First-principles data

| crystal | system | functional | remark | out-of-plane IR intensity per cell [km/mol] |
|---|---|---|---|---|
| α-cristobalite SiO2(101) surface with 4.9 single silanol groups per nm² | band of the torsion of OH bonded to Si (2 modes per cell) at the reacting site before the step Zr-O-H* + HfCl4 → Zr-O-HfCl3* + HCl (earlier: ZrCl4 binds at O-H and loses Cl as HCl, then H2O replaces the grafted group's Cl with OH, releasing HCl (three times)), cell area 1.6 nm² | GGA-PBEsol | not checked against measurements | 10 |